First-principles data

Crystal; Space group; System; Method; Remark; Result
amorphous SiBCN with 8 at.% H (Si28B24N54C8H10 model); -; one HF molecule; r²SCAN on r²SCAN+rVV10 geometries; "not checked against measurements; the glass is a bond-switching model; for the intact gas, which may also react with the glass; may be too low, as a cell with no path isn't counted; in some cells the gas reacts beyond the saddle"; "median of ETS − E_gas for permeation over 3 cells (TS: highest point of the easiest path through the glass, gas: free-gas reference state) 0.03 eV; median of ETS − E_min for diffusion over 3 cells (TS: highest point of the easiest path through the glass, min: lowest-energy site) 0.72 eV"
Si-N cleavage reaction in the SiN_x wet etch by aqueous H2SO4 (model cluster SiF3-N(SiH3)2); -; microsolvated by 3 additional H2O, c(preassociated etchant) = 1 mol/L, associative path; r²SCAN-D4/SMD//B3LYP-D4; this method missed its lab check; "relative Gibbs energy of intermediate 4 (adduct, 25 °C, separated reactants taken as zero) 23.9 kJ mol⁻¹; ΔG of TS5 (Si–N cleavage) vs. separated reactants at 25 °C 32.1 kJ mol⁻¹; ΔGPC relative to isolated reactants (T = 25 °C) -9.1 kJ mol⁻¹"
clean C54-TiSi2(001); -; C atom (bonded to 3 H and Ga) of intact adsorbed GaMe3, at a coverage of 0.64/nm²; RPBE ΔSCF on r²SCAN+rVV10 geometries; "its lab check passed, but had no case like this; the thin slab distorts; the surface is metastable, as it has a lower form; at best metastable, as a reacted form is lower"; C 1s binding energy (referenced to the Fermi level, calibrated to one measured line) 283.59 eV
dried amorphous SiO2 surface exposing strained Si sites (free OH density 1.4 nm⁻²); -; "reaction PH2(tBu) → PH(tBu)* + H* (opening one of the surface's Si-O bonds; PH2(tBu) = (tert-butyl)phosphine), 1.45 nm² surface unit cell"; rev-vdW-DF2//r²SCAN+rVV10; "not checked against measurements; one patch of a glass that a learned potential made; the slab has a lower form"; final-state energy with products adsorbed, relative to reactants at infinite separation -0.66 eV
stack of SiO2 on the polar faces of Al0.25Ga0.75N; -; interface 2, N-face Al0.25Ga0.75N(000-1)/SiO2; HSE06; "one small model of the interface; this method missed its lab check"; "energy by which the VBM of amorphous SiO2 lies below the VBM of Al0.25Ga0.75N 0.87 eV; height of the amorphous SiO2 conduction band edge above that of Al0.25Ga0.75N 2.89 eV"
GaN; -; H_{i}–N_{i} center, lowest-energy configuration for each charge state; r²SCAN; "the pair may not be bound; not checked against measurements"; "relaxation volume for q = +2, EF at the VBM 16.1 Å3; relaxation volume for q = +2, EF at the CBM 27.5 Å3; strain derivative of the defect formation energy, dE_f/dε, for biaxial tension in the (001) plane, q = +2, EF at the VBM -384 meV/%; rate of change of the formation energy with uniaxial-stress tensile strain along [100], q = +2, Fermi energy at the valence band edge, lowest value over orientations -185 meV/%; formation energy change per unit tensile strain under [100] uniaxial stress, highest value over orientations, q = +2, EF at the valence band maximum -76 meV/%"
aqueous Si(CH2SiH3)F2-CH2SiH3 + H2O reaction (Si–C cleavage, cluster model of SiC or SiCO); -; associative mechanism in pure water, 3 extra explicit H2O, alternative to the lowest-energy path found; r²SCAN-D4/SMD//B3LYP-D4; this method missed its lab check; free energy of activation ΔG_act (25 °C, max. rise from reactants or any prior minimum) 154.1 kJ mol⁻¹
amorphous In-Ga-Zn oxide (In:Ga:Zn = 3:1:2); -; "In atom (bonded to 6 O; 3.56 Å from the defect) at an O vacancy (charge 0; the missing O was bonded to 3 In and 1 Zn; nearest metals Zn at 1.5 Å, In at 2.0 Å, In at 2.4 Å, In at 2.7 Å and In at 3.4 Å)"; r²SCAN; "such values missed their lab check, which had only other elements; a learned potential made the glass; includes a lasting rearrangement of the glass"; "indium-115 quadrupolar coupling C_Q -90 MHz; EFG asymmetry parameter η 0.54"
B–Rb pair (neutral atoms, isolated); -; different orbitals for different spins, lowest state found; scalar-relativistic r²SCAN; -; "excess of α over β electrons at an interatomic distance of 0.9 Å 2; excess of α over β electrons at an interatomic distance of 1 Å 2; excess of α over β electrons at an interatomic distance of 1.1 Å 2; excess of α over β electrons at an interatomic distance of 1.2 Å 2; excess of α over β electrons at an interatomic distance of 1.3 Å 2; excess of α over β electrons at an interatomic distance of 1.4 Å 2"
gaseous ReBr3⁻; -; sextet, anion of: rhenium tribromide; B2GP-PLYP-D3(BJ)//ωB97X-D3(BJ); -; change in electronic energy from sextet to quartet 0.18 eV
•Si≡(Ge,O,Si) dangling bond near the interface of the HfO2/SiO2/Si0.75Ge0.25(001) stack with the Si0.75Ge0.25 strained to Si; -; 0.6 Å into the Si0.75Ge0.25 from interface 1, the upper (001) face of Si0.75Ge0.25 against SiO2, total charge 0, reaction: among the atoms of Si-Cl + H2O, a step that breaks Si-Cl and O-H and forms Si-O, Hf-Cl and O-H; r²SCAN; "one path at one site in one model; a more direct path may be much lower; not checked against measurements"; "activation energy of the forward reaction 1.97 eV; reverse barrier 4.00 eV"
surface-hydroxylated m-HfO2(-111) (2.3 OH_t and 2.3 OH_br per nm²); -; "Hf atom (in C9H17HfN2O3; bonded to 2 N and 3 C, and to 2 O of the surface) of the adsorbed product of the step O-Hf(C5H5)(NMe2)2* + O3 → O-Hf(NMe2)2(C5H5O3)* (earlier: HfCp(NMe2)3 binds at O-H and loses NMe2 as HNMe2), at a coverage of 0.76/nm²"; r²SCAN ΔSCF on r²SCAN+rVV10 geometries; "not checked against measurements; the product may have lower forms; less sure for a transition metal in a compound"; "binding-energy shift of the Hf 4f7/2 photoemission line relative to the Hf site bonded to 3 N and 5 C in the gas-phase HfCp(NMe2)3 precursor 0.31 eV; initial-state part of the Hf 4f7/2 shift (relative to Hf bonded to 3 N and 5 C in gaseous HfCp(NMe2)3) 1.24 eV; final-state (screening) part of the Hf 4f7/2 shift (relative to Hf bonded to 3 N and 5 C in gaseous HfCp(NMe2)3) -0.93 eV"
beta-Si3N4; P63/m, No. 176; Fe_{Si}, charge -1, spin 5/2, about Cs symmetry, nucleus: Si with 4 N at 1.68 to 1.75 Å, 3.05 Å from the atom with the most spin, mean of 2 alike; DD-PBE0 on HSE06 geometries; the isotropic part lacks core polarization; "isotropic part of the ²⁹Si hyperfine tensor -3.11 MHz; anisotropic ²⁹Si hyperfine constant b (A∥ = a + 2b) -0.58 MHz"
otherwise H-covered Si0.25Ge0.75(001)-2×1; -; reaction Ge2H6(g) → GeH3* + GeH3* (dissociative adsorption) at the two atoms of one dimer (bare Si and bare Si), 2.51 nm² cell; r²SCAN+rVV10; "this method missed its lab check on barriers; a lower path may exist; one random arrangement of the alloy"; "energy barrier measured from the adsorbed state 0.65 eV; ETS − E(separated reactants) 0.12 eV; overall reaction barrier, maximum energy rise from any state to a subsequent state 0.65 eV"
*CH3NH → *CH3N + *H over Co(0001); -; -; rev-vdW-DF2; -; "N–H distance in the transition state, breaking bond 1.32 Å; ν‡ (magnitude of the imaginary frequency, fixed slab) 941 cm-1; net atomic Bader charges summed over the adsorbate in the transition state -0.55 e; ΔZPE‡ (forward) -0.19 eV"
Ca–Ni pair (neutral atoms, isolated); -; lowest-energy state found, ratio of the interatomic potential to the unscreened nuclear repulsion; scalar-relativistic r²SCAN; not checked against measurements; "screening function at an interatomic distance of 0.2 Å 0.259; screening function at an interatomic distance of 0.25 Å 0.199; screening function at an interatomic distance of 0.3 Å 0.153; screening function at an interatomic distance of 0.35 Å 0.120; screening function at an interatomic distance of 0.4 Å 0.0967; screening function at an interatomic distance of 0.45 Å 0.0795"
gaseous HfF2Cl; -; name: chlorodifluorohafnium; ωB97X-D3(BJ); -; "harmonic frequency ω_1 (of 6 modes, lowest first) 55 cm-1; harmonic frequency ω_2 (of 6 modes, lowest first) 106 cm-1; harmonic frequency ω_3 (of 6 modes, lowest first) 147 cm-1; harmonic frequency ω_4 (of 6 modes, lowest first) 386 cm-1; harmonic frequency ω_5 (of 6 modes, lowest first) 642 cm-1; harmonic frequency ω_6 (of 6 modes, lowest first) 648 cm-1"
amorphous InGaZnO4 (cooled at 270 K/ps); -; "O atom (neighbours Ga at 1.86 Å (which has 5 O), Ga at 1.86 Å (3 O), Ga at 2.16 Å (5 O); 3.13 Å from the defect) at an O vacancy (charge 0; the missing O was bonded to 1 In and 2 Ga; nearest metals Ga at 1.4 Å, Ga at 1.5 Å, In at 2.3 Å, In at 3.3 Å and In at 3.7 Å)"; r²SCAN ΔSCF; "not checked against measurements; a learned potential made the glass; includes a lasting rearrangement of the glass"; O 1s core-level binding energy shift relative to the O average in the defect-free film 0.17 eV
MoF5 adsorbed on the Si-terminated Mo3Si(110) surface; -; -; detailed balance with unit sticking on optB88-vdW//rev-vdW-DF2; "the same calculation in rev-vdW-DF2 missed its lab check on binding energies; some starts fell apart, so it may be short-lived"; "log₁₀ of the desorption rate coefficient in s⁻¹ at 200 °C -11.0; log₁₀ of the desorption rate coefficient in s⁻¹ at 300 °C -5.7; log₁₀ of the desorption rate coefficient in s⁻¹ at 400 °C -2.1"
nitrogen substituting for oxygen in amorphous indium gallium zinc oxide (In:Ga:Zn = 3:2:1); -; O site, original bond lengths Ga–O 1.89 Å, Zn–O 1.94 Å, In–O 2.18 and 2.49 Å; DD-PBE0; "a learned potential made the glass; not checked against measurements, and a related check on crystals missed; one site in one model"; "(+1/-1) charge transition level below the CBM 1.33 eV; (+1/-1) charge transition level above the VBM 2.03 eV"
single vacancy at the (100) surface of face-centered cubic rhodium; -; larger periodic cell containing 175 sites, ideal bulk-truncated surface; RPBE; the same calculation in r2SCAN missed its lab check on pure metals' adatoms; migration barrier 0.91 eV
a free-standing (001) film of 6 cation layers cut from non-polar orthorhombic (Pbcn) Hf0.5Zr0.5O2; -; indexed on a 5.0 × 5.7 × 5.2 Å cell, Hf and Zr in alternate planes, with 1 H2O taken up on each face per 28 Å² cell; r²SCAN+rVV10; not checked against measurements; "average bond length of 2-fold coordinated surface O 1.97 Å; mean net Bader charge of surface O coordinated to 2 metal atoms -1.26 e; average bond length of 3-fold coordinated surface O 2.12 Å; mean net Bader charge of surface O coordinated to 3 metal atoms -1.36 e; average bond length of surface OH bonded to 1 metal atom 2.03 Å; mean net Bader charge of OH attached to 1 cation at the surface -0.68 e"
hydroxylated α-Al2O3(0001), with 15.3 bridging OH per nm²; -; Hf atom (bonded to 4 O, and to 3 O of the surface) of intact adsorbed Hf(OMe)4, coverage 0.73 per nm²; HSE06 ΔSCF on r²SCAN+rVV10 geometries; "not checked against measurements; less sure for a transition metal in a compound"; core-level Hf 4f7/2 binding-energy shift (relative to Hf bonded to 4 O in gaseous Hf(OMe)4) -1.41 eV
gaseous Hf(SiMe3)(OMe)3; -; name: trimethoxo(trimethylsilyl)hafnium; r²SCAN-D4//ωB97X-D3(BJ); "not checked against measurements; the ion is at best metastable; a dipole-bound anion wouldn't show in this basis"; electron affinity E(optimized neutral) − E(optimized anion) -0.29 eV